Calculations on an O atom (bonded to 3 Ga at 1.87 to 1.93 Å) (the 3rd highest in coupling of 3 such) in Ga2O3 in the amorphous state (pristine, quenched model 8) with HSE06 on r²SCAN geometries (remark: such values missed their lab check; a learned potential made the glass) yield a NQCC C_Q for ¹⁷O of 2.56 MHz.

Calculations on boron on the magnesium site (B_Mg) in cubic MgZn3Se4 (P-43m, no. 215) (chemically ordered alloy, elemental reservoirs (Δμ_i = 0 for all species)) with rev-vdW-DF2 with HSE06 band edges (remark: not checked against measurements) yield a formation energy with the Fermi level at midgap of 3.14 eV and a thermodynamically stable charge state at E_F = E_VBM + E_g/2 of 1 e.

Calculations on the reaction Rh(acac)(cod)* → Rh(cyclo[CH2CH2CHCHCH2CHCHCH])(acac)* + H* on Rh(211) precovered with 5.6 Al per nm² (1.78 nm² cell, acac: acetylacetonate, cod: 1,5-cyclooctadiene) with r²SCAN+rVV10//rev-vdW-DF2 (remark: the same calculation in rev-vdW-DF2 missed its lab check on clean surfaces' barriers; it may split as it lands; the slab's lower magnetic state isn't used) yield a transition-state energy relative to the adsorbed reactant of 1.11 eV.

With rev-vdW-DF2//r²SCAN+rVV10, we obtain for the ligand transfer F* + Ga(NMe2)3 → NMe2* + GaF(NMe2)2, which hands NMe2 to a top In atom (originally bonded to 3 O and 3 F) on In2O3(111) (bixbyite, Ia-3, fluorinated surface, 3.4 F/nm²) (A = 1.78 nm² per surface cell) (remark: not checked against measurements) a net reaction energy including product desorption, relative to the separated reactants, for the lowest-energy surface form found of 0.02 eV.

Calculations on the gas-phase dissociation WF5(SMe)⁺ → WF5 + SMe⁺ (rearranged) with ωB97M-V//ωB97X-D3(BJ) (remark: not checked against measurements; far from the other functionals) yield a ΔE_diss(0 K) of 0.62 eV.

With r2SCAN, we obtain for an O atom (bonded to 1 Ga and 2 Zn; 3.72 Å from the defect) at an O vacancy with one H 3.2 Å away (charge -1; as H on metal; the missing O was bonded to 3 In and 1 Ga; the metals nearest to the vacant site are Zn at 1.4 Å, In at 1.8 Å, In at 2.3 Å, Ga at 3.0 Å and Ga at 3.5 Å) in amorphous InGaZnO4 of low density (5.53 g/cm³) (remark: not checked against measurements; a learned potential made the glass; metals trap two of the electrons, and in HSE06 such forms are almost never as stable as charge +1; includes a lasting rearrangement of the glass; without the cell's charged background, about 0.2 eV higher per unit of positive charge; with the core hole its sign may differ) an initial-state O 1s core-level binding energy shift relative to the O average in the defect-free film of -0.24 eV and an initial-state O 1s core-level binding energy shift relative to the same atom in the defect-free structure of -0.18 eV.

Calculations on the reaction O-Cu(hfac)* + H2 → O-CuH* + Hhfac (co-reactant's ligand exchange; following O-H* + Cu(hfac)2 → O-Cu(hfac)* + Hhfac; the grafted Cu is bonded to one O of the surface) on silanol-terminated SiO2(101) in the α-cristobalite structure, α_OH = 4.9 OH/nm² (single silanols only) (lateral cell area of 1.63 nm²) with r²SCAN+rVV10 (remark: not checked against measurements) yield a reactant adsorption energy (negative if bound) of -0.22 eV, an overall reaction energy, from separated reactants to separated products of 1.55 eV, a reaction energy from separated reactants to adsorbed products, before desorption of 0.84 eV and an E_des of the gaseous product of 0.71 eV.

With r²SCAN+rVV10//rev-vdW-DF2, we obtain for the reaction CH2OH* → CH2* + OH* on Al-terminated NiAl(100) (remark: not checked against measurements) a ΔE_r (each adsorbed species calculated separately) of -1.89 eV.

Calculations on aluminum on the silicon site next to nitrogen on the oxygen site (Al_Si–N_O) in tetragonal ZrSiO4 (zirconium(IV) silicate) (I4_1/amd, no. 141) (charge +3, spin 1/2, about C1 symmetry, nucleus: O with 1 N at 1.16 Å and 2 Zr at 2.44 to 2.65 Å, 1.16 Å from the atom with the most spin) with PBEsol on HSE06 geometries yield a ¹⁷O isotropic hyperfine coupling constant of 1.27 MHz, an axial component of the ¹⁷O hyperfine tensor, (A∥ − A_iso)/2 of -43.1 MHz, a C_Q(¹⁷O) of 6.54 MHz and a spin-up minus spin-down electron count in the atom's Voronoi cell of 0.240 electrons.

Calculations on a Ge atom (bonded to 4 Co of the surface) of reacted GeCl4 (split into Ge (on Co) and 4 × Cl (on Co)) on bare Co(0001) slab (coverage = 1.19/nm2) with PBEsol ΔSCF on r²SCAN+rVV10 geometries (remark: not checked against measurements; a 3p hole stands in for the 3d one; other products may be lower) yield a XPS chemical shift of Ge 3d5/2 vs. Ge bonded to 4 Cl in GeCl4(g) (adsorbate-free surface work function added) of -5.48 eV.

Calculations on one Ni adatom at the A step of Ag(111), the step with a square microfacet with transition-state theory on RPBE with r²SCAN+rVV10's prefactor (remark: the same calculation in r2SCAN+rVV10 missed its lab check on barriers; functionals disagree on its spin) yield a hopping rate per path for step descent at 25 °C of 19000 s⁻¹, a hopping rate per path for step descent at 100 °C of 790000 s⁻¹, a hopping rate per path for step descent at 250 °C of 5.6e+07 s⁻¹ and a hopping rate per path for step descent at 400 °C of 6e+08 s⁻¹.

With r²SCAN on HSE06 geometries, we obtain for N on O's site next to Na on Mg's site in MgO (Fm-3m) (charge 0, spin 1, about C2v symmetry, nucleus: O with 6 Mg at 2.09 to 2.11 Å, 3.01 Å from the atom with the most spin, mean of 2 alike) (remark: in a test radical the isotropic part was over 25% off the all-electron value) a ¹⁷O isotropic hyperfine coupling constant of 1.66 MHz and an axial component of the ¹⁷O hyperfine tensor, (A∥ − A_iso)/2 of -0.11 MHz.

Calculations on gaseous Ga(allyl) (name: (allyl)gallium) with G0W0@ωB97X-D3(BJ)//ωB97X-D3(BJ) yield a BE of occupied level 1 (levels counted from the highest, degeneracies grouped) of 7.9 eV.

With HSE06 on r²SCAN geometries, we obtain for an O atom (bonded to 1 Ga and 2 Zn at 1.82 to 1.95 Å) (the lower in coupling of 2 such) in amorphous ternary oxide containing gallium and zinc in a mole ratio of 1 to 1 (pristine, quenched model 6) (remark: such values missed their lab check; a learned potential made the glass) a NQCC C_Q for ¹⁷O of 5.62 MHz.

Calculations on aqueous-phase scission of the yttrium–oxygen bond in Y(OH)2(H2O)-OY(OH)2(H2O) (a molecular model for Y2O3) by the HF2⁻ ion (1 M etchant, 3 more waters treated explicitly, bond from the metal to the incoming group forms first) with LC-ωPBE-D3(BJ)/SMD//B3LYP-D4 (remark: this method missed its lab check; includes the metal's uptake of water; the metal may hold too few waters; forms with a further bridge, which can be much lower, were left out) yield a Gibbs free energy change from the separated reactants to the product complex at 25 °C of -99.7 kJ/mol.

Calculations on Bi replacing Ge at a full screw dislocation in cubic Ge (germanium) (Fd-3m, no. 227) (Burgers vector 1/2⟨110⟩, line along ⟨110⟩, core structure: glide set, reconstructed with a double period, one defect per 16.1 Å of line) with HSE06 on r²SCAN geometries (remark: the same calculation in r2SCAN missed its lab check in Si; the clean core has a lower form, which was corrected for; an electronic state is unsure) yield a defect–dislocation interaction energy, attraction counted as positive, Fermi energy 0.17 eV above the valence band edge of 0.35 eV and a defect–dislocation interaction energy, attraction counted as positive, Fermi energy 0.42 eV above the valence band edge of 0.41 eV.

Calculations on MoO2Br2 adsorbed on CH3-precovered Mo(321) with 7.2 CH3 per nm² (lateral cell area: 1.11 nm²) with r²SCAN+rVV10//rev-vdW-DF2 (remark: the same calculation in rev-vdW-DF2 missed its lab check on clean surfaces; the layer rearranges into a higher form than its reference, and a lower one may exist; an adsorbed state may be short-lived; it may split as it lands; the search may have missed a lower arrangement of the layer) yield a change in adsorption energy relative to the clean surface (positive = weaker binding) of 2.96 eV.

With PBEsol on rescaled r²SCAN geometries, we obtain for interstitial Cl in TiSi2 (Cmcm) (under 1 bar of Cl2, if no compound forms) (remark: not checked against measurements) a log₁₀ solubility of Cl (Cl/host atomic ratio) at 100 °C of -81.4, a log₁₀ solubility of Cl (Cl/host atomic ratio) at 400 °C of -47.5 and a log₁₀ solubility of Cl (Cl/host atomic ratio) at 800 °C of -31.7.

Calculations on antimony on the zinc site (Sb_Zn) in wurtzite zinc monoxide (P6_3mc, no. 186) (total spin moment of 1 μB in the +2 charge state and 0 μB in the +1 charge state) with HISS + one-dimensional multiphonon theory with HSE06 coupling (remark: one charge is never the lowest (negative U); such values missed their lab check badly, and real capture can be far faster) yield a direct NMP hole capture cross section, 300 K, charge state +1 of 4.6e-22 cm².

Calculations on vanadium on the hafnium site in baddeleyite-type hafnium dioxide (q = +2, S = 1/2, approximately C1 symmetry) with PBEsol on HSE06 geometries (remark: a lower, rearranged state exists) yield a net unpaired spin on all hafnium atoms combined of -0.02 electrons, a net unpaired spin on all oxygen atoms combined of 1.03 electrons and a net unpaired spin on all vanadium atoms combined of -0.01 electrons.

Calculations on phosphorus on the germanium site next to antimony on the silicon site (P_Ge–Sb_Si) in zinc-blende SiGe (an ordered alloy, charge +1, spin 1/2, about C3v symmetry, nucleus: Ge with 3 Si at 2.38 to 2.39 Å and 1 Sb at 2.61 Å, 4.43 Å from the atom with the most spin, mean of 3 alike) with PBEsol on HSE06 geometries (remark: the isotropic part lacks core polarization) yield an isotropic ⁷³Ge hyperfine constant of -1.37 MHz and an anisotropic ⁷³Ge hyperfine coupling constant b (A∥ = a + 2b) of -1.66 MHz.

With r²SCAN+rVV10, we obtain for the reaction WCl5 → WCl4* + Cl* (dissociative adsorption) on bare Nb(110) (1.23 nm² cell) a QTAIM (Bader) charge of the reacting Nb atom at the transition state of 0.42 e, a QTAIM (Bader) charge of the reacting W atom at the transition state of 0.73 e and a QTAIM (Bader) charge of the reacting Cl atom at the transition state of -0.69 e.

With rev-vdW-DF2, we obtain for CH3N(CH3)CH2CHCH2 adsorbed on Ni/Si-terminated NiSi(010) (axes b < a < c) (remark: this method missed its lab check) an E_ads (negative if bound) of -2.88 eV and a formation energy (gas-phase references: CH4, NH3, H2) of 2.47 eV.

Calculations on the etch step (*Si)SiF3 + Cl(g) → *Si• + SiClF3(g) (Cl• breaking the last Si-Si back bond; once the site has reacted with 2 F2) on Si(110), with one F on each top Si atom (1.25 nm² cell) with r²SCAN+rVV10 (remark: this method missed its lab check on barriers; a barrierless path may exist; semilocal DFT tends to lower or remove radicals' barriers; without the halogen atom's spin-orbit coupling) yield an E_TS relative to the separated reactants of 0.07 eV.